Computed values

compound, method, areal energy density of the interface [J/m^2]
Y2Au on c-BN(110), DFT-r2SCAN, 2.09